DFT results

Hf(NMe2)4 adsorbed on GaN(10-10), with one F on each top Ga and one H on each top N, molecular adsorption, coverage 1.01 nm⁻² by HSE06-D3//r2SCAN+rVV10 (remark: not checked against measurements; at best metastable, as a reacted form is lower in r2SCAN+rVV10) -> ΔE_ads (negative means binding) -1.63 eV
clean (010) surface of β-Ga2O3, surface Ga atom (bonded to 3 O, and to Cl of the adsorbate; 0.2 Å below the adsorbate-free surface's top heavy atom) beside intact adsorbed SiMe3Cl, adsorption density 0.73 nm⁻² by PBEsol ΔSCF on r2SCAN+rVV10 geometries (remark: its lab check passed, but had no case like this; the surface is metastable, as it has a lower form; its calibration, in a metal, may not carry over; at best metastable, as a reacted form is lower) -> Ga 2p3/2 BE (vs. E_vac of the adsorbate-free surface, one-point calibration to experiment) 1123.15 eV
non-crystalline Ga-Zn oxide of metal composition Ga:Zn = 5:1, O atom (bonded to 2 Ga and 1 Zn at 1.82 to 2.02 Å), defect-free quenched configuration #5 by LAK on r2SCAN geometries (remark: such values missed their lab check; a learned potential made the glass) -> nuclear quadrupole coupling constant C_Q of ¹⁷O 3.46 MHz
vacuum-separated HfO2 (011) slab containing 8 cation planes and constructed from the non-centrosymmetric orthorhombic structure (space group Pca2_1), P along c, 2 F⁻ adsorbed on the P+ surface and 2 F substituting for O on the P− surface per 37 Å² by r2SCAN+rVV10 (remark: not checked against measurements; the bare film is only metastable; it may have no barrier to the lower form; only metastable) -> IE shift vs. bare film (from bulk E_v, avg. of both faces) -0.23 eV
H at an interstitial site in amorphous In-Si oxide (In:Si = 5:1 at. ratio), averaged over 4 sites surrounded by 2 In by HSE06 (remark: a learned potential made the glass; not checked against measurements; in r2SCAN it would probably ionise first at some sites) -> minimum single-hop migration barrier of H among metal sites, q = -1 0.80 eV
4H-SiC (space group P63mc), Cl on C's site next to interstitial N, 4H polytype, charge -1, spin 1/2, on the hexagonal site of C, about Cs symmetry, nucleus: N with 3 Si at 1.77 to 1.85 Å, part of the defect, 4.09 Å from the atom with the most spin by PBEsol on HSE06 geometries -> ¹⁴N isotropic hyperfine coupling constant 1.27 MHz, ¹⁴N anisotropic hyperfine constant b (A∥ = a + 2b) 0.42 MHz, quadrupolar coupling constant C_Q for nitrogen-14 -1.85 MHz, spin density integrated over the atom's Voronoi cell 0.007 electrons
amorphous indium gallium zinc oxide with an atomic ratio of In:Ga:Zn = 10:1:1, In atom (bonded to 6 O; 3.27 Å from the defect) at interstitial H (charge -1; as a hydroxyl; nearest metals In at 2.7 Å, In at 2.8 Å, Zn at 2.9 Å, In at 3.2 Å and In at 3.3 Å) by HSE06 on r2SCAN geometries (remark: such values missed their lab check, which had only other elements; a learned potential made the glass; it may ionize in a larger cell; metals trap two of the electrons, and in HSE06 such forms are almost never as stable as charge +1) -> ¹¹⁵In nuclear quadrupole coupling constant (C_Q) 246 MHz
adatom of vanadium on free-standing monolayer 2H-MoS2 by dielectric-dependent range-separated hybrid r2SCAN (remark: such values missed their lab check) -> (+/2+) defect level above the top of the valence band 0.33 eV, (+/2+) defect level below the bottom of the conduction band 2.42 eV, Fermi-level position of the +2/+1 charge-state transition, with the vacuum level as zero -6.33 eV, (0/+) defect level above the top of the valence band 1.54 eV, (0/+) defect level below the bottom of the conduction band 1.22 eV, Fermi-level position of the +1/0 charge-state transition, with the vacuum level as zero -5.12 eV
rutile SnO2, chromium on the tin site, charge +1, spin 1/2, about D2h symmetry, nucleus: Sn with 6 O at 2.06 to 2.09 Å, 5.87 Å from the atom with the most spin, mean of 4 alike by HSE06 (remark: the ground state is unsure; the isotropic part lacks core polarization) -> A(¹¹⁹Sn) principal value (smallest in magnitude) -13.3 MHz, intermediate-magnitude principal value of the ¹¹⁹Sn hyperfine tensor -13.4 MHz, A(¹¹⁹Sn) principal value (largest in magnitude) -14.3 MHz
regular Hf atom (as a self-trapping site) near the interface of amorphous HfO2 on amorphous InGaZn4O7, d = 0.6 Å from interface 1 into a-HfO2, local coordination 5 × O by r2SCAN (remark: one site in one model; shallow levels aren't counted) -> equilibrium charge state over the entire bandgap of amorphous InGaZn4O7 0.00 e
amorphous In-Ga-Zn oxide (In:Ga:Zn = 3:2:1), O atom (bonded to 3 In and 1 Zn; 2.80 Å from the defect) at an O vacancy holding two H (charge 0; as two H on metals; the missing O was bonded to 2 In, 1 Ga and 1 Zn; nearest metals Zn at 1.7 Å, Ga at 2.0 Å, In at 2.8 Å, In at 2.8 Å and In at 3.2 Å) by r2SCAN (remark: not checked against measurements; a learned potential made the glass; includes a lasting rearrangement of the glass; with the core hole its sign may differ) -> O 1s binding energy shift in the initial-state approximation, relative to the O mean in the pristine film 0.51 eV, initial-state chemical shift of the O 1s XPS binding energy from the same atom's defect-free value 0.10 eV
adsorbed magnesium cluster of 6 atoms on single-layer MoTe2, minimum-energy configuration found, non-reacted with the surface by rev-vdW-DF2 (remark: the same calculation in r2SCAN+rVV10 missed its lab check) -> average adatom–adatom binding energy per atom of the cluster, isolated-adatom reference (positive = attractive) 0.32 eV, detachment energy of one atom to an isolated adatom 0.32 eV, formation energy per atom relative to the bulk metal 0.76 eV, binding energy per atom relative to free atoms (positive = bound) 0.61 eV, E_4 + E_2 − E_N (adsorbed clusters, N the total number of atoms) 0.58 eV, E_3 + E_3 − E_N (adsorbed clusters, N the total number of atoms) 0.41 eV